Calculations on Ba₄SnSbO (#63) with r2SCAN+rVV10 yield a number of electrons in occupied 5s states per Sb atom of 1.8, an E_F-referenced center of mass of the occupied Sb 5s partial DOS of -7.99 eV, a number of electrons in occupied 5p states per Sb atom of 4.8, an E_F-referenced center of mass of the occupied Sb 5p partial DOS of -1.19 eV, a number of electrons in occupied 2p states per O atom of 5.3 and an E_F-referenced center of mass of the occupied O 2p partial DOS of -2.90 eV.
With r2SCAN, we obtain for YZn2Sn (P4/mmm) a number of electrons in occupied 5p states per Sn atom of 3.3 and an E_F-referenced center of mass of the occupied Sn 5p partial DOS of -2.90 eV.
Calculations on V₂CoRh₉ (#123) with r2SCAN yield a number of electrons in occupied 3d states per V atom of 3.7, an E_F-referenced center of mass of the occupied V 3d partial DOS of -2.40 eV, a number of electrons in occupied 3d states per Co atom of 7.5, an E_F-referenced center of mass of the occupied Co 3d partial DOS of -3.02 eV, a number of electrons in occupied 4d states per Rh atom of 8.2 and an E_F-referenced center of mass of the occupied Rh 4d partial DOS of -3.10 eV.
With r2SCAN, we obtain for Sr₂MgIn (#225) a number of electrons in occupied 5s states per In atom of 1.6, an E_F-referenced center of mass of the occupied In 5s partial DOS of -5.05 eV, a number of electrons in occupied 5p states per In atom of 3.5 and an E_F-referenced center of mass of the occupied In 5p partial DOS of -0.99 eV.
Calculations on FeB₄ (#194) with r2SCAN yield a number of electrons in occupied 3d states per Fe atom of 6.8, an E_F-referenced center of mass of the occupied Fe 3d partial DOS of -2.83 eV, a number of electrons in occupied 2p states per B atom of 2.4 and an E_F-referenced center of mass of the occupied B 2p partial DOS of -6.59 eV.
With r2SCAN+rVV10, we obtain for K₃GeTe₃ (#15) a number of electrons in occupied 3p states per K atom of 6.0, a K 3p-band center vs. VBM (occupied states) of -13.81 eV, a number of electrons in occupied 4s states per Ge atom of 1.4, a Ge 4s-band center vs. VBM (occupied states) of -8.72 eV, a number of electrons in occupied 4p states per Ge atom of 2.5 and a number of electrons in occupied 5s states per Te atom of 1.8.
Calculations on LaTa₄O₁₂ (#229) with r2SCAN yield a number of electrons in occupied 2p states per O atom of 4.8 and an E_F-referenced center of mass of the occupied O 2p partial DOS of -2.40 eV.
Calculations on BiIn2Se4 (I4/m) with r2SCAN+rVV10 yield a number of electrons in occupied 6s states per Bi atom of 2.0, a Bi 6s-band center vs. VBM (occupied states) of -9.99 eV, a number of electrons in occupied 6p states per Bi atom of 2.5, a Bi 6p-band center vs. VBM (occupied states) of -2.20 eV, a number of electrons in occupied 5s states per In atom of 1.0 and an In 5s-band center vs. VBM (occupied states) of -5.96 eV.
With r2SCAN, we obtain for Ir₂MoGa (#123) a number of electrons in occupied 5d states per Ir atom of 8.0, an E_F-referenced center of mass of the occupied Ir 5d partial DOS of -3.64 eV, a number of electrons in occupied 4d states per Mo atom of 5.1, an E_F-referenced center of mass of the occupied Mo 4d partial DOS of -3.32 eV, a number of electrons in occupied 4s states per Ga atom of 1.0 and an E_F-referenced center of mass of the occupied Ga 4s partial DOS of -8.50 eV.
With r2SCAN+U, we obtain for NaUBr6 (C2) a number of electrons in occupied 6d states per U atom of 2.5, a number of electrons in occupied 5f states per U atom of 2.7, a U 5f-band center vs. VBM (occupied states) of -0.77 eV, a number of electrons in occupied 4p states per Br atom of 5.2 and a Br 4p-band center vs. VBM (occupied states) of -1.22 eV.
Calculations on ScNiGa4 (Cmcm) with r2SCAN yield a number of electrons in occupied 4p states per Ga atom of 2.2 and an E_F-referenced center of mass of the occupied Ga 4p partial DOS of -4.04 eV.
With r2SCAN, we obtain for Cu₅AgAu₄ (#47) a number of electrons in occupied 3d states per Cu atom of 9.8, an E_F-referenced center of mass of the occupied Cu 3d partial DOS of -2.54 eV, a number of electrons in occupied 4d states per Ag atom of 9.8, an E_F-referenced center of mass of the occupied Ag 4d partial DOS of -5.14 eV, a number of electrons in occupied 5d states per Au atom of 9.7 and an E_F-referenced center of mass of the occupied Au 5d partial DOS of -4.89 eV.
Calculations on C₁₄H₁₂CuN₆NiO₂ (#15) with r2SCAN+rVV10 yield a number of electrons in occupied 2p states per O atom of 5.0, an O 2p-band center vs. VBM (occupied states) of -4.27 eV, a number of electrons in occupied 2p states per N atom of 3.7, a N 2p-band center vs. VBM (occupied states) of -4.08 eV, a number of electrons in occupied 1s states per H atom of 0.6 and a H 1s-band center vs. VBM (occupied states) of -6.46 eV.
With r2SCAN+rVV10, we obtain for NaMg₂(SO₃)₂(OH)·H₂O (#2) a number of electrons in occupied 1s states per H atom of 0.3, a H 1s-band center vs. VBM (occupied states) of -7.31 eV, a number of electrons in occupied 3p states per S atom of 2.1, a S 3p-band center vs. VBM (occupied states) of -5.31 eV, a number of electrons in occupied 2p states per O atom of 5.1 and an O 2p-band center vs. VBM (occupied states) of -3.72 eV.
With r2SCAN, we obtain for Hf₄NiIr₃ (#139) a number of electrons in occupied 5d states per Hf atom of 3.0, an E_F-referenced center of mass of the occupied Hf 5d partial DOS of -3.41 eV, a number of electrons in occupied 3d states per Ni atom of 8.9, an E_F-referenced center of mass of the occupied Ni 3d partial DOS of -2.03 eV, a number of electrons in occupied 5d states per Ir atom of 7.9 and an E_F-referenced center of mass of the occupied Ir 5d partial DOS of -3.63 eV.
Calculations on Rb₂OsBr₄Cl₂ (#12) with r2SCAN+rVV10 yield a number of electrons in occupied 4p states per Rb atom of 6.0, a Rb 4p-band center vs. VBM (occupied states) of -10.40 eV, a number of electrons in occupied 5d states per Os atom of 6.2, an Os 5d-band center vs. VBM (occupied states) of -3.36 eV, a number of electrons in occupied 4p states per Br atom of 5.4 and a Br 4p-band center vs. VBM (occupied states) of -2.63 eV.
Calculations on K2Pt(CN)6 (P-31m) with r2SCAN yield a number of electrons in occupied 2p states per N atom of 3.6 and a N 2p-band center vs. VBM (occupied states) of -0.95 eV.
With r2SCAN, we obtain for KLiZrO₃ (#63) a number of electrons in occupied 3p states per K atom of 6.0, a K 3p-band center vs. VBM (occupied states) of -11.82 eV, a number of electrons in occupied 4d states per Zr atom of 1.8, a Zr 4d-band center vs. VBM (occupied states) of -2.46 eV, a number of electrons in occupied 2p states per O atom of 5.1 and an O 2p-band center vs. VBM (occupied states) of -1.46 eV.
Calculations on RuSbTe (Pmn21) with r2SCAN yield a number of electrons in occupied 4d states per Ru atom of 7.6, an E_F-referenced center of mass of the occupied Ru 4d partial DOS of -2.19 eV, a number of electrons in occupied 5s states per Sb atom of 1.7, an E_F-referenced center of mass of the occupied Sb 5s partial DOS of -9.34 eV, a number of electrons in occupied 5p states per Sb atom of 3.1 and an E_F-referenced center of mass of the occupied Sb 5p partial DOS of -3.15 eV.
With r2SCAN, we obtain for MgCd2O3 (Cmc21) a number of electrons in occupied 4d states per Cd atom of 9.9, a Cd 4d-band center vs. VBM (occupied states) of -6.19 eV, a number of electrons in occupied 2p states per O atom of 5.4 and an O 2p-band center vs. VBM (occupied states) of -1.57 eV.
Calculations on Mg₂PdSi₂ (#127) with r2SCAN yield a number of electrons in occupied 4d states per Pd atom of 9.3, an E_F-referenced center of mass of the occupied Pd 4d partial DOS of -4.42 eV, a number of electrons in occupied 3p states per Si atom of 3.6 and an E_F-referenced center of mass of the occupied Si 3p partial DOS of -3.88 eV.
Calculations on Au₃In₂Sb₂ (#12) with r2SCAN yield a number of electrons in occupied 5s states per Sb atom of 1.8, an E_F-referenced center of mass of the occupied Sb 5s partial DOS of -9.51 eV, a number of electrons in occupied 5p states per Sb atom of 3.4 and an E_F-referenced center of mass of the occupied Sb 5p partial DOS of -3.46 eV.
With r2SCAN, we obtain for LiMg(NH3)2(BH4)3 (P63/m) a number of electrons in occupied 2p states per B atom of 2.8, a B 2p-band center vs. VBM (occupied states) of -0.93 eV, a number of electrons in occupied 2p states per N atom of 4.4, a N 2p-band center vs. VBM (occupied states) of -3.82 eV, a number of electrons in occupied 1s states per H atom of 0.8 and a H 1s-band center vs. VBM (occupied states) of -2.78 eV.
With r2SCAN, we obtain for Mg₃Al (#221) a number of electrons in occupied 3p states per Al atom of 3.5 and an E_F-referenced center of mass of the occupied Al 3p partial DOS of -2.44 eV.
With r2SCAN, we obtain for Ba2Sr3Ca (C2/c) a number of electrons in occupied 5p states per Ba atom of 6.0 and an E_F-referenced center of mass of the occupied Ba 5p partial DOS of -14.52 eV.
Calculations on Ti5Sn3B (P63/mcm) with r2SCAN yield a number of electrons in occupied 3d states per Ti atom of 3.0, an E_F-referenced center of mass of the occupied Ti 3d partial DOS of -1.59 eV, a number of electrons in occupied 5s states per Sn atom of 1.4, an E_F-referenced center of mass of the occupied Sn 5s partial DOS of -7.95 eV, a number of electrons in occupied 5p states per Sn atom of 3.1 and an E_F-referenced center of mass of the occupied Sn 5p partial DOS of -2.91 eV.
Calculations on Ca₈CuZn₂ (#12) with r2SCAN yield a number of electrons in occupied 3d states per Cu atom of 9.9, an E_F-referenced center of mass of the occupied Cu 3d partial DOS of -2.70 eV, a number of electrons in occupied 3d states per Zn atom of 10 and an E_F-referenced center of mass of the occupied Zn 3d partial DOS of -7.07 eV.
With r2SCAN+U, we obtain for KBaPuBr6 (P42nm) a number of electrons in occupied 3p states per K atom of 6.0, a K 3p-band center vs. VBM (occupied states) of -12.53 eV, a number of electrons in occupied 5p states per Ba atom of 6.0, a Ba 5p-band center vs. VBM (occupied states) of -12.02 eV, a number of electrons in occupied 6d states per Pu atom of 1.8 and a number of electrons in occupied 5f states per Pu atom of 5.2.
With r2SCAN+U, we obtain for CsPu(PO₄)₂ (#147) a number of electrons in occupied 5p states per Cs atom of 6.0, a Cs 5p-band center vs. VBM (occupied states) of -5.37 eV, a number of electrons in occupied 6d states per Pu atom of 1.5, a Pu 6d-band center vs. VBM (occupied states) of -4.28 eV, a number of electrons in occupied 5f states per Pu atom of 4.6 and a Pu 5f-band center vs. VBM (occupied states) of -2.18 eV.
With r2SCAN, we obtain for LiEuLuS₃ (#12) a number of electrons in occupied 5d states per Eu atom of 1.4, a number of electrons in occupied 4f states per Eu atom of 6.9, an E_F-referenced center of mass of the occupied Eu 4f partial DOS of -0.18 eV, a number of electrons in occupied 5d states per Lu atom of 1.9, a number of electrons in occupied 4f states per Lu atom of 14 and an E_F-referenced center of mass of the occupied Lu 4f partial DOS of -5.94 eV.
With r2SCAN+rVV10, we obtain for Cm₄O₃Br₄ (#25) a per-atom curium 6d orbital population (occupied states) of 1.4, a mean energy of filled Cm 6d states referenced to the top of the valence band of -4.80 eV, a per-atom curium 5f orbital population (occupied states) of 7.1, a mean energy of filled Cm 5f states referenced to the top of the valence band of -3.91 eV, a number of electrons in occupied 2p states per O atom of 4.7 and an O 2p-band center vs. VBM (occupied states) of -5.67 eV.
With r2SCAN, we obtain for Ti2TaB (Cmcm) a number of electrons in occupied 3d states per Ti atom of 2.8, an E_F-referenced center of mass of the occupied Ti 3d partial DOS of -1.55 eV, a number of electrons in occupied 5d states per Ta atom of 4.0, an E_F-referenced center of mass of the occupied Ta 5d partial DOS of -1.82 eV, a number of electrons in occupied 2p states per B atom of 2.8 and an E_F-referenced center of mass of the occupied B 2p partial DOS of -2.55 eV.